bare (111)-oriented Pt, band of the antisymmetric Pt-O stretch of O bonded to three Pt (2 modes per cell) at the reacting site after the step RuO4 → RuO3* + O*, supercell cross-section 1.1 nm² | PBEsol (remark: not checked against measurements; the product may have lower forms) | infrared intensity (per cell, field normal to the surface) 0.0 km/mol
(111) surface of MgO, hydroxylated with 13.1 bridging OH per nm², band of the O-H stretch of hydrogen-bonded OH bonded to three Mg (3 modes per cell) at the reacting site after the step O-H* + HfCl4 → O-HfCl3* + HCl, supercell cross-section 0.9 nm² | PBEsol (remark: not checked against measurements; the product may have lower forms; rough, from few k-points) | infrared intensity (per cell, summed over both in-plane directions) 840 km/mol
a-SiO$_2$ (4.1 OH/nm²), band of the bend of CH bonded to two C and Hf (the 5th highest in wavenumber of 6 such; 2 modes per cell) at the reacting site after the step O-H* + (O)2Hf(C5H5)(NMe2)* → (O)3Hf(C5H5)* + HNMe2 (earlier: HfCp(NMe2)3 binds at O-H and loses NMe2 as HNMe2, then the grafted group loses NMe2 as HNMe2 to another O-H), supercell cross-section 1.5 nm² | rev-vdW-DF2 (remark: not checked against measurements; one small patch, and a learned potential made the glass; the product may have lower forms) | infrared intensity (per cell, field normal to the surface) 5.8 km/mol
hydroxylated α-Al$_2$O$_3$(0001) surface with 15.3 bridging OH groups per nm², band of the Al-O stretch of OH bonded to two Al (4 modes per cell) at the reacting site after the step O-H* + MoOCl4 → O-MoOCl3* + HCl, supercell cross-section 1.4 nm² | rev-vdW-DF2 (remark: not checked against measurements; the product may have lower forms; less sure, as it couples to atoms that were held) | infrared intensity (per cell, field normal to the surface) 4.9 km/mol
β-Si$_3$N$_4$(0001) with 6.0 NH$_2$/nm² and 6.0 NH/nm², band of the twist of NH2 bonded to Hf and Si (mixed with the wag of NH2 bonded to Hf and Si; the higher in wavenumber of 2 such; one mode per cell) at the reacting site before the step N-H* + N-Hf(NH2)3* → (N)2Hf(NH2)2* + NH3 (earlier: HfCl4 binds at N-H and loses Cl as HCl, then NH3 replaces the grafted group's Cl with NH2, releasing HCl (three times)), supercell cross-section 1.5 nm² | PBEsol (remark: not checked against measurements) | infrared intensity (per cell, field normal to the surface) 17 km/mol
bare Ru(0001), band of the bend of CH bonded to two C and N (the higher in wavenumber of 2 such; 2 modes per cell) at the reacting site after the step SiH3(NiPr2) → SiH3* + NiPr2*, 1.0 nm² cell | PBEsol (remark: not checked against measurements; the product may have lower forms) | infrared intensity (per cell, field normal to the surface) 9.7 km/mol
Si$_{0.5}$Ge$_{0.5}$(100) decorated with OH on each dimer's Si atom and H on its Ge atom, zigzag along the row, band of the bend of GeH bonded to Ge and two Si (2 modes per cell) at the reacting site before the step O-H* + MoO2Cl2 → O-MoO2Cl* + HCl, supercell cross-section 1.2 nm² | PBEsol (remark: not checked against measurements; one random arrangement of the alloy; rough, from few k-points) | infrared intensity (per cell, summed over both in-plane directions) 820 km/mol
hydroxylated m-HfO$_2$(-111) with 2.3 terminal and 2.3 bridging OH groups per nm², band of the bend of OH bonded to two Hf (the higher in wavenumber of 2 such; one mode per cell) at the reacting site before the step O-H* + GaEt3 → O-GaEt2* + C2H6, supercell cross-section 1.3 nm² | rev-vdW-DF2 (remark: not checked against measurements) | infrared intensity (per cell, field normal to the surface) 0.2 km/mol
bare (110)-oriented Mo, band of the in-plane vibration of H bonded to three Mo (mixed with the up-and-down vibration of H bonded to three Mo; the 3rd highest in wavenumber of 3 such; one mode per cell) at the reacting site after the step SiH2* → SiH* + H* (earlier: SiH4 dissociates at its bond to H, then the fragment gives H to the face), supercell cross-section 1.1 nm² | PBEsol (remark: not checked against measurements; the product may have lower forms) | infrared intensity (per cell, field normal to the surface) 0.4 km/mol
W(110) with 0.5 ML O in threefold hollows, (2×1), band of the umbrella of CH3 bonded to N (mixed with the antisymmetric deformation of CH3 bonded to N; 2 modes per cell) at the reacting site after the step SiMe3(NMe2) → SiMe3* + NMe2*, supercell cross-section 1.1 nm² | rev-vdW-DF2 (remark: not checked against measurements; the product may have lower forms) | infrared intensity (per cell, field normal to the surface) 0.1 km/mol
H–Ge(111) (one Ge–H bond per surface Ge), band of the rock of CH3 bonded to Si (the highest in wavenumber of 3 such; 3 modes per cell) at the reacting site after the step Ge-H* + SiMe3(NMe2) → Ge-SiMe3* + HNMe2, supercell cross-section 1.2 nm² | r2SCAN+rVV10 (remark: not checked against measurements; the product may have lower forms) | infrared intensity (per cell, field normal to the surface) 74 km/mol
AlN(10-10), with one OH on each top Al and one H on each top N, band of the O-H stretch of weakly hydrogen-bonded OH bonded to Al (one mode per cell) at the reacting site after the step O-H* + SiMe3(NMe2) → O-SiMe3* + HNMe2, 0.9 nm² cell | rev-vdW-DF2 (remark: not checked against measurements; the product may have lower forms) | infrared intensity (per cell, field normal to the surface) 61 km/mol
otherwise H-terminated Si(110), band of the Si-H stretch of SiH bonded to Ge and two Si (one mode per cell) at the reacting site after the step PH3(g) → PH2* + H* (at two bonded surface atoms (bare Ge and bare Ge)), supercell cross-section 1.3 nm² | PBEsol (remark: not checked against measurements; the product may have lower forms; rough, from few k-points) | infrared intensity (per cell, summed over both in-plane directions) 88 km/mol
hydroxylated monoclinic ZrO$_2$(001) slab carrying 7.5 bridging OH groups per square nanometer, band of the bend of OH bonded to two Zr (the 3rd highest in wavenumber of 3 such; 3 modes per cell) at the reacting site before the step O-H* + MoO2Cl2 → O-MoO2Cl* + HCl, supercell cross-section 1.1 nm² | rev-vdW-DF2 (remark: not checked against measurements; less sure, as it couples to atoms that were held) | infrared intensity (per cell, field normal to the surface) 70 km/mol
hydroxylated (0001) face of La$_2$O$_3$ in the hexagonal phase with an areal density of 10.0 OH per nm², band of the O-H stretch of OH bonded to three La (3 modes per cell) at the reacting site after the step O-H* + MoO2Cl2 → O-MoO2Cl* + HCl, supercell cross-section 1.2 nm² | PBEsol (remark: not checked against measurements; one of several forms of this termination; the product may have lower forms) | infrared intensity (per cell, field normal to the surface) 25 km/mol
bare Ir(111), band of the skeletal bend at CH bonded to two C, Ir and Pt (mixed with the skeletal bend at CH bonded to two C and Pt; the lower in wavenumber of 2 such; one mode per cell) at the reacting site after the step Pt(MeCp)Me3 → C9H15Pt* + H* (Pt(MeCp)Me3 dissociates at a C-H bond of the ring's methyl), 1.0 nm² cell | rev-vdW-DF2 (remark: not checked against measurements; the product may have lower forms) | infrared intensity (per cell, field normal to the surface) 0.0 km/mol
a-InGaZnO$_4$ (6.9 OH/nm²), band of the Ga-O stretch of OH bonded to Ga (the lower in wavenumber of 2 such; one mode per cell) at the reacting site after the step O-H* + O-AlMe2* → (O)2AlMe* + CH4 (earlier: AlMe3 monomer binds at O-H and loses Me as CH4), supercell cross-section 1.2 nm² | rev-vdW-DF2 (remark: not checked against measurements; one small patch, and a learned potential made the glass; the product may have lower forms) | infrared intensity (per cell, field normal to the surface) 8.1 km/mol
(2×1)-reconstructed Si$_{0.75}$Ge$_{0.25}$(001) surface terminated with hydrogen except at the reaction site, band of the rock of SiH3 bonded to Si (mixed with the motion of the slab's own bonds; 4 modes per cell) at the reacting site after the step Si2H6(g) → SiH3* + SiH3* (at the two atoms of one dimer (bare Si and bare Si)), supercell cross-section 2.4 nm² | rev-vdW-DF2 (remark: not checked against measurements; the product may have lower forms) | infrared intensity (per cell, field normal to the surface) 1.0 km/mol
bare (111)-oriented Al, band of the symmetric C-H stretch of CH3 bonded to Si (3 modes per cell) at the reacting site before the step SiMe3* → SiMe2* + Me* (earlier: SiMe3(NMe2) dissociates at its bond to NMe2), supercell cross-section 1.1 nm² | rev-vdW-DF2 (remark: not checked against measurements) | infrared intensity (per cell, field normal to the surface) 16 km/mol
(2×1)-reconstructed Si$_{0.25}$Ge$_{0.75}$(001) surface terminated with hydrogen except at the reaction site, band of the symmetric stretch of H bonded to B and Si (mixed with the antisymmetric stretch of H bonded to B and Si; one mode per cell) at the reacting site after the step B2H6(g) → BH3* + BH3(g) (at the two atoms of one dimer (bare Si and bare Si)), supercell cross-section 2.5 nm² | rev-vdW-DF2 (remark: not checked against measurements; the product may have lower forms) | infrared intensity (per cell, field normal to the surface) 5.8 km/mol
bare GaN(10-10) surface with no adsorbates, band of the Mo-O stretch of O bonded to Ga and Mo (one mode per cell) at the reacting site after the step MoO2Cl2 → MoO2Cl* + Cl*, supercell cross-section 1.0 nm² | PBEsol (remark: not checked against measurements; the product may have lower forms) | infrared intensity (per cell, field normal to the surface) 1.4 km/mol
zinc-blende ZnS(110), with one H2S for each top Zn, a third of them split into SH and H, band of the torsion of SH bonded to Zn (mixed with the torsion of SH2 bonded to Zn; one mode per cell) at the reacting site before the step S-H* + HfCl4 → S-HfCl3* + HCl, 1.2 nm² cell | rev-vdW-DF2 (remark: not checked against measurements; less sure, as it couples to atoms that were held) | infrared intensity (per cell, field normal to the surface) 0.1 km/mol